r²SCAN+rVV10 run on ZrAsS [P4/nmm] finished: magnetization M = 0.00 Bohr magnetons per atom
r²SCAN+rVV10 run on (101)-oriented NiLa2Sb surface [Pnma] finished: work function = 3.60 eV
r²SCAN hyperfine tensors in a cluster-correlation expansion (single nuclei) run on +1 charge state of ClV in 3C-SiC strained by (0, 0, +1)% with an isotopic composition of 6.48% carbon-13 and 0.5% silicon-29 finished: Ramsey dephasing time = 0.472 µs
hybrid DFT (HSE06) run on MgLiRbO2 [I-4m2] finished: calculated E_g^dir = 5.23 eV